wolframite-type GaTaO4 (space group P2/c), +3% biaxial strain in the (001) plane by GGA-PBEsol (remark: doubtful) -> hole mass (harmonic mean over directions) 1.587 m_e